Simulation summary

Task: estimate the PET-OMat-S (machine-learned potential) result for Fe2CoSn (F-43m).
Answer: atomic volume 13.3 Å³/atom

Task: estimate the r2SCAN+D3(BJ)-ATM result for silver cadmium iodide (P-42m).
Answer: atomic volume 37.3 Å³/atom